First-principles data

[DFT (PBEsol)] wakefieldite (O₄VY), -4.5% biaxial strain in (001), no Poisson relaxation: lowest q = 0 optical phonon frequency ν_opt (minus sign if imaginary) = -110.0 cm⁻¹, average electronic part of the relative permittivity = 4.492, directionally averaged long-wavelength refractive index = 2.119, optical anisotropy Δn (n_e − n_o) = 0.201; vs expt.: unstrained O4VY (I41/amd): size of the birefringence = 0.2268 (single crystal, at 589 nm, positive uniaxial); unstrained O4VY (tetragonal, I41/amd): refractive index = 2.1 (single crystal, average index)
[PBE0] RbKNaBi intermetallic (space group F-43m): calculated band gap = 1.16 eV
[rev-vdW-DF2] WTe₂ (tungsten telluride) (space group R3m), +3% biaxial strain in (0001), no Poisson relaxation: calculated lowest direct bandgap = 0.800 eV
[r2SCAN+SOC] ordered W₀.₅Mo₀.₅Si (space group P2₁/m): volume per atom = 14.0 Å^3/atom
[BEEF-vdW] La₂AlTe (lanthanum aluminum telluride) (space group Cmcm): density of states N(E) averaged over approximately E_F ± 0.2 eV = 0.888 states/eV per atom
[r2SCAN meta-GGA] Ca₃MgAg₅La₃ intermetallic (space group Imm2): calculated band gap = 0.00 eV
[HSE06 hybrid DFT] KBr₃ (potassium bromide) (space group P-1): cell length a = 6.568 Å, b lattice parameter = 6.882 Å, unit cell dimension c = 8.653 Å, density = 2.843 g/cc, mean nearest-neighbour distance = 2.728 Å
[DFT-LDA] ordered Sn₀.₅Ge₀.₂₅Si₀.₂₅ (space group P3m1) (remark: doubtful: it includes the strain energy of another functional's geometry): E_form = 0.18 eV per atom
[PET-OMat-S (machine-learned potential)] ordered AlP₀.₆As₀.₄ (space group R3m), +2.4% biaxial strain in (0001), no Poisson relaxation: elastic strain energy = 13.96 meV/atom, avg. in-plane stress (+ = tension) = 4.060 GPa
[AM05] zinc-blende BeSe (space group F-43m), -1.2% (111) biaxial strain: volume per atom = 16.6 Å^3/atom
[GAM] Si2S3O (space group C2): volume per atom = 21.0 Å^3/atom
[DFT (PBEsol)] Ga₃Ge₂O₁₄SbSr₃ (space group P321) (remark: doubtful): hole eff. mass (directional harmonic avg.) = 4.778 m_0
[r2SCAN meta-GGA] MgCdInBi intermetallic (space group Pmmm) (remark: without LO-TO splitting): top zone-centre optical mode = 169 cm⁻¹
[DFT (PBEsol)] MnSb₂ (manganese antimonide) (space group Pnnm) (remark: without LO-TO splitting): top zone-centre optical mode = 303 cm⁻¹
[DFT (PBEsol)] GaIn₃N₃Sb (space group Pmm2): incompressibility = 94 GPa
[PET-OMat-S (machine-learned potential)] C₂SiTi₄Zn (space group P-6m2): volume per atom = 13.4 Å^3/atom